| Crystal | Space group | System | Theory | Remark | Substitution energy [eV] |
|---|---|---|---|---|---|
| In$_{3}$Se$_{4}$ | R$\bar{3}$m, No. 166 | copper-for-indium substitution (6-fold site), 1/12 substitution | HSE06 | doubtful: it includes the strain energy of another functional's geometry | 0.1 |
| titanite-type CaGe$_{2}$O$_{5}$ | C2/c, No. 15 | tantalum-for-germanium substitution (6-fold site), 1/8 substitution | LDA | doubtful: it includes the strain energy of another functional's geometry | -2.7 |